Within r²SCAN on r²SCAN+rVV10 geometries, an F atom (bonded to Si of the surface; F-surface Si 1.61 Å) of reacted CF4 (split into CF2 (on N) and 2 × F (on Si)) on bare β-Si₃N₄ (0001) surface (at a coverage of 0.67/nm²) (remark: the surface is metastable, as it has a lower form; other products may be lower) is found to have a Bader effective charge of fluorine in the ground state of -0.86 e, a net Bader charge of the core-ionized fluorine atom, core-hole charge included of -0.05 e and a core-hole-induced increase in the adsorbate's Bader electron count (overestimates CT) of 0.15.
A surface F atom (bonded to C of the adsorbate; 0.3 Å above the adsorbate-free surface's top heavy atom) beside reacted CF2 (turned into CF3 (with F from the slab, on Si)) on (101) face of alpha-cristobalite (SiO₂) bearing 4.9 fluorine atoms per square nanometer (at a coverage of 0.61/nm²) was studied in r²SCAN on r²SCAN+rVV10 geometries (remark: other products may be lower), where its Bader effective charge of fluorine in the ground state equals -0.65 e and its net Bader charge of the core-ionized fluorine atom, core-hole charge included equals 0.07 e.
An F atom (bonded to Mo; F-Mo 1.84 Å; one of 2 alike) of intact adsorbed MoF6 on anatase TiO₂(001) hydroxylated to 4.7 terminal OH groups/nm² (at a coverage of 0.78/nm²) was studied in r²SCAN on r²SCAN+rVV10 geometries (remark: the real surface's full reconstruction is left out; at best metastable, as a reacted form is lower), where its Bader effective charge of fluorine in the ground state equals -0.53 e and its spread of initial-state F 1s binding-energy shifts over like sites (maximum minus minimum) equals 0.11 eV.
A surface F atom (bonded to 3 Zn; 1.8 Å below the adsorbate-free surface's top heavy atom) beside reacted ClF3 (split into ClF2 (on O and Zn) and F (on Zn)) on fluorinated ZnO(101̄0) surface of wurtzite, 11.9 F per nm² (at a coverage of 0.75/nm²) was studied in r²SCAN on r²SCAN+rVV10 geometries (remark: the surface is metastable, as it has a lower form; other products may be lower), where its Bader effective charge of fluorine in the ground state equals -0.77 e and its net Bader charge of the core-ionized fluorine atom, core-hole charge included equals -0.05 e.
Within r²SCAN on r²SCAN+rVV10 geometries, an F atom (in F4Ta; bonded to Ta, and to Hf of the surface; F-Ta 2.00 Å, F-surface Hf 2.20 Å) of reacted TaF5 (split into F4Ta (on Hf and O) and F (on Hf)) on bare monoclinic HfO2(-111) (coverage 0.76 per nm²) (remark: other products may be lower) is found to have a Bader effective charge of fluorine in the ground state of -0.71 e, a net Bader charge of the core-ionized fluorine atom, core-hole charge included of 0.01 e and a core-hole-induced increase in the adsorbate's Bader electron count (overestimates CT) of 0.28.
Within r2SCAN, an excess fluorine atom in a-Ru₇₂B₂₈ (single model, ground-state site, Ru neighbours (2.16, 2.23, 2.31, 2.37, 2.58 Å)) (remark: a most stable site has a host atom moved to another place, and a lower one may have been missed; a learned potential made the glass) is found to have a Bader atomic charge q(F) of -0.71 e, an approximate volume change per added F atom of 11.5 Å3 and a largest shift in a host atom's position (one boron atom) of 2.70 angstrom.
F on O's site next to N on O's site in hexagonal La2O3 (P-3m1) (charge 0, on the O site with 6 La at 2.73 Å and the O site with 4 La at 2.37 to 2.45 Å, atom: F with 6 La at 2.75 to 2.87 Å, 5 O at 3.03 to 3.08 Å and 1 N at 3.18 Å, part of the defect) was studied in r2SCAN, where its ground-state partial charge on fluorine from Bader analysis equals -0.86 e.
Within r2SCAN, the carbon-fluorine pair (Cᵢ–Fᵢ) in 4H-silicon carbide (P6₃mc, hexagonal) (4H polytype, charge -3, atom: F with 4 Si at 1.89 to 1.98 Å and 7 C at 2.30 to 2.43 Å, part of the defect) is found to have a ground-state partial charge on fluorine from Bader analysis of -0.97 e.
Within r²SCAN on r²SCAN+rVV10 geometries, an F atom (bonded to 2 W of the surface; one of 2 alike) of the adsorbed product of the step WF5* → WF4* + F* (earlier: WF6 dissociates at its bond to F) on bare W(110) (coverage 0.88 per nm²) (remark: the product may have lower forms) is found to have a Bader effective charge of fluorine in the ground state of -0.71 e, a net Bader charge of the core-ionized fluorine atom, core-hole charge included of -0.05 e and a core-hole-induced increase in the adsorbate's Bader electron count (overestimates CT) of 0.42.
An F atom (bonded to Ti of the surface; one of 2 alike) of reacted XeF2 (split into Xe (with no bond to the surface) and 2 × F (on Ti)) on TiN(111) with a complete NH monolayer at the would-be N positions (at a coverage of 1.08/nm²) was studied in r²SCAN on r²SCAN+rVV10 geometries (remark: an idealized termination; other products may be lower), where its Bader effective charge of fluorine in the ground state equals -0.70 e, its net Bader charge of the core-ionized fluorine atom, core-hole charge included equals 0.00 e, its core-hole-induced increase in the adsorbate's Bader electron count (overestimates CT) equals 0.32 and its spread of initial-state F 1s binding-energy shifts over like sites (maximum minus minimum) equals 0.09 eV.
An F atom (bonded to P; one of 3 alike) of intact adsorbed PF3 on clean (111) surface of copper (at a coverage of 1.14/nm²) was studied in r²SCAN on r²SCAN+rVV10 geometries, where its Bader effective charge of fluorine in the ground state equals -0.81 e, its net Bader charge of the core-ionized fluorine atom, core-hole charge included equals -0.06 e and its core-hole-induced increase in the adsorbate's Bader electron count (overestimates CT) equals 0.60.
An F atom (bonded to Mo; F-Mo 1.86 Å) of intact adsorbed MoF6 on hydroxylated (010) surface of β-Ga₂O₃ with OH densities of 5.8 nm⁻² (terminal) and 5.8 nm⁻² (bridging) (at a coverage of 0.73/nm²) was studied in r²SCAN on r²SCAN+rVV10 geometries (remark: at best metastable, as a reacted form is lower; a bond of the surface opens; less sure, as electrons probably drifted into a level that the hole pulls down), where its net Bader charge of the core-ionized fluorine atom, core-hole charge included equals 0.05 e and its core-hole-induced increase in the adsorbate's Bader electron count (overestimates CT) equals 0.42.
Within r²SCAN on r²SCAN+rVV10 geometries, an F atom (bonded to 3 Ta of the surface; one of 4 alike) of reacted hexafluorobutadiene (split into 4 × F (on Ta) and C4F2 (on Ta)) on bare Ta(110) (coverage 0.81 per nm²) (remark: other products may be lower) is found to have a Bader effective charge of fluorine in the ground state of -0.78 e, a net Bader charge of the core-ionized fluorine atom, core-hole charge included of -0.09 e, a core-hole-induced increase in the adsorbate's Bader electron count (overestimates CT) of 0.37 and a spread of initial-state F 1s binding-energy shifts over like sites (maximum minus minimum) of 0.07 eV.
Within r²SCAN on r²SCAN+rVV10 geometries, an F atom (bonded to Ge of the surface; 0.7 Å above the adsorbate-free surface's top heavy atom) of reacted ClF3 (split into ClF (on H) and 2 × F (on Ge)) on H-terminated Ge(100)-(2×1) (one H per dimer atom) (at a coverage of 0.78/nm²) (remark: other products may be lower) is found to have a Bader effective charge of fluorine in the ground state of -0.76 e, a net Bader charge of the core-ionized fluorine atom, core-hole charge included of -0.03 e and a core-hole-induced increase in the adsorbate's Bader electron count (overestimates CT) of 0.21.
Within r²SCAN on r²SCAN+rVV10 geometries, an F atom (bonded to Si of the surface; one of 3 alike) of reacted ClF3 (split into Cl (on Si) and 3 × F (on Si)) on Si(110), with one H on each top Si atom (coverage 0.80 per nm²) (remark: other products may be lower) is found to have a Bader effective charge of fluorine in the ground state of -0.84 e, a net Bader charge of the core-ionized fluorine atom, core-hole charge included of -0.03 e, a core-hole-induced increase in the adsorbate's Bader electron count (overestimates CT) of 0.14 and a spread of initial-state F 1s binding-energy shifts over like sites (maximum minus minimum) of 0.12 eV.
The fluorine interstitial (Fᵢ) in dimolybdenum carbide (Pbcn, orthorhombic) (another low-energy site, F with 6 Mo and 5 C neighbors, 1.87 Å from the nearest ideal Mo lattice position) was studied in r2SCAN, where its q_Bader(F) equals -0.83 e and its QTAIM atomic basin volume of F equals 8.0 Å3.
Within r2SCAN, an excess fluorine atom in a-Ru₈₀P₂₀ (most stable site in one supercell, with Ru atoms at 2.06, 2.11, 2.51 and 2.61 Å) (remark: a learned potential made the glass) is found to have a Bader atomic charge q(F) of -0.73 e, an approximate volume change per added F atom of 11.1 Å3 and a largest shift in a host atom's position (one phosphorus atom) of 1.29 angstrom.
Within r²SCAN on r²SCAN+rVV10 geometries, an F atom (bonded to Ga of the surface; F-surface Ga 1.78 Å) of reacted SF6 (split into F3S (on N), F (on N) and 2 × F (on Ga)) on clean GaN(101̄0) surface (at a coverage of 1.01/nm²) (remark: other products may be lower) is found to have a Bader effective charge of fluorine in the ground state of -0.72 e, a net Bader charge of the core-ionized fluorine atom, core-hole charge included of 0.01 e and a core-hole-induced increase in the adsorbate's Bader electron count (overestimates CT) of 0.23.
Within r²SCAN on r²SCAN+rVV10 geometries, an F atom (bonded to C, and to Mo of the surface) of intact adsorbed CF2 on Mo(110), with half a layer of O in threefold hollows (2×1) (coverage 0.89 per nm²) is found to have a Bader effective charge of fluorine in the ground state of -0.65 e, a net Bader charge of the core-ionized fluorine atom, core-hole charge included of 0.00 e and a core-hole-induced increase in the adsorbate's Bader electron count (overestimates CT) of 0.62.